Simulation summary

DFT-r2SCAN predicts that padmaite (BiPdSe) has a modulus of rigidity (G) of 31 GPa and a tensile modulus of 83 GPa. DFT-r2SCAN predicts that CS₂Tb₄ in Cmmm has a formation energy per atom of -1.5 eV per atom. r2SCAN+rVV10 gives Cd₄STe₃ in P3m1 a magnetization M of 0.0 μB per atom. DFT-r2SCAN predicts that pyrochlore Cd₂O₇Ta₂ has a high-frequency dielectric constant of 5.15, a frequency of the lowest-lying optic mode at the zone centre of 42 cm^-1 and a maximum phonon frequency ω_max at Γ (with NAC) of 921 cm^-1. DFT-r2SCAN predicts that CFPa in C2/m has a bulk modulus B of 131 GPa. DFT-r2SCAN predicts that Mg(SCN)2 in C2/m has an atomic volume of 18 A^3/atom. HSE06+D3 predicts that GaGeTe in R3̄m (temperature: 300) has a phonon thermal conductivity along c at 300 K from Boltzmann transport calculations with the HSE06 hybrid functional of 3.42 W/(m K). DFT-r2SCAN predicts that L12 Ag₃Mg(221) in Pm3̄m has a workfunction of 4.1 eV.